formula	symmetry	theory	result
P2Sc6Se3Te	C2/m	r2SCAN	second-order elastic constant C11 168 GPa; second-order elastic constant C12 37.9 GPa; second-order elastic constant C13 41.4 GPa; second-order elastic constant C22 155 GPa; second-order elastic constant C23 61.9 GPa; second-order elastic constant C33 146 GPa
KGaH4 (potassium gallium hydride)	P4_2/nmc	r2SCAN	computed direct gap Eg^dir 5.03 eV
CoSe4Ta	Pmn2_1	HSE06	computed band-gap energy 0.1 eV
AsDyTe	Pnma	r2SCAN	electron occupation of the 5d subshell per dysprosium atom 2.1; electron occupation of the 4s subshell per arsenic atom 1.7; occupied As 4s band centre relative to the VBM -10.76 eV; electron occupation of the 4p subshell per arsenic atom 3.4; occupied As 4p band centre relative to the VBM -3.09 eV; electron occupation of the 5s subshell per tellurium atom 1.7
Cs2USBr5	I4mm	r²SCAN+U	occupied S 3p band centre relative to the VBM -0.42 eV; electron occupation of the 4p subshell per bromine atom 5.3; occupied Br 4p band centre relative to the VBM -1.73 eV
Ru2Y3Zn	P4/mmm	r2SCAN	cell volume per atom 21 Å^3/atom
Ag3Cu2O6Pu	C2/m	r2SCAN	hole effective mass mh* at 7° from [100] 3.1 m0; hole effective mass along the b axis 3.7 m0; effective hole mass along a direction tilted 7° from the normal to the a–b plane 11 m0
MgSe4Y2	Pnma	r²SCAN+rVV10 shifted to the HSE06 gap	index of refraction for a-polarized light (589 nm) 2.53; nb(589 nm) 2.55; index of refraction for c-polarized light (589 nm) 2.51
K2LiSrBr5	Cmc21	r²SCAN+rVV10	lithium electric field gradient (Vzz) 0.115 ×10²¹ V/m²; Li-site field-gradient asymmetry parameter 0.33; absolute value of eQV_zz/h at the lithium nucleus 0.111 MHz; highest zero-field quadrupole resonance frequency of the Li nuclei 0.057 MHz; strontium electric field gradient (Vzz) -2.42 ×10²¹ V/m²; Sr-site field-gradient asymmetry parameter 0.93
In2PaNbO8	Cmmm	r²SCAN shifted to the HSE06 gap	long-wavelength index of refraction 2.11; high-frequency dielectric constant 4.44; index of refraction at 589 nm 2.16; long-wavelength Δn 0.207; refractive-index anisotropy at 589 nm 0.226; constringence 27
C16H14O7	P-1	r²SCAN + SOC	valence-band spin-splitting energy 0.00 meV; valence-band spin-splitting coefficient α 0.00 eV Å; energy separation of the spin-split conduction bands 0.00 meV; conduction-band spin-splitting coefficient α 0.00 eV Å
AgIn2Sr2	C2/m	r2SCAN	second-order elastic constant C44 21.6 GPa; second-order elastic constant C55 15.5 GPa; second-order elastic constant C66 16.5 GPa; second-order elastic constant C15 2.7 GPa; second-order elastic constant C25 3.2 GPa; second-order elastic constant C35 -1.9 GPa
CoFe3	Pmma	r2SCAN	imaginary part of the dielectric constant due to interband transitions at 3 eV 16; imaginary part of the dielectric constant due to interband transitions at 5 eV 5.6
AgBaSn3	I4mm	r2SCAN	heat of formation -0.4 eV/atom
FeO8V3Zn2	R-3m	r²SCAN+U	shortest Zn–O distance 1.96 Å; shortest V–O distance 2.01 Å; shortest Fe–O distance 2.03 Å
CaPt5Y4	P4/mmm	r2SCAN	average volume of calcium atoms by Bader partitioning 13.3 Å3; average volume of yttrium atoms by Bader partitioning 14.2 Å3; average volume of platinum atoms by Bader partitioning 28.3 Å3